Simulation summary

(100)-oriented SrLaNiO4 surface in I4mm, No. 107, 5.7-Å-thick slab by r²SCAN => N(E) within ~0.2 eV of E_F 0.202 states/eV per atom, spin polarisation near the Fermi level -4.28 %, largest atomic spin magnetic moment 1.343 μB
(110)-oriented Ti2MoCu surface in Fm-3m, No. 225, 6.5-Å-thick slab by HSEsol => N(E) within ~0.2 eV of E_F 0.734 states/eV per atom
IrPtGe4 in I41/amd, (110) surface, 8.4 Å film by GGA-PBEsol (remark: doubtful) => N(E) within ~0.2 eV of E_F 0.444 states/eV per atom
NbW2S3Te3 in Cm, No. 8 by rVV10 => N(E) within ~0.2 eV of E_F 0.422 states/eV per atom
(0001)-oriented Pd3Te2 surface in R32, No. 155, 7.9-Å-thick slab by GGA-PBEsol => N(E) within ~0.2 eV of E_F 0.957 states/eV per atom
V3Ru4Ni in I4/mmm, No. 139 by GGA-PBEsol => N(E) within ~0.2 eV of E_F 1.009 states/eV per atom, Voigt–Reuss–Hill shear modulus 109.8 GPa, Young's modulus (Voigt–Reuss–Hill average) 290.4 GPa, second-order elastic constant C11 455.1 GPa, second-order elastic constant C12 160.4 GPa, second-order elastic constant C13 213.8 GPa
(110)-oriented Ti3Sn surface in Cmcm, No. 63, 10.0-Å-thick slab by r²SCAN => N(E) within ~0.2 eV of E_F 1.115 states/eV per atom
(010)-oriented Ag3SF2 surface in Immm, No. 71, 9.8-Å-thick slab by r²SCAN => N(E) within ~0.2 eV of E_F 0.270 states/eV per atom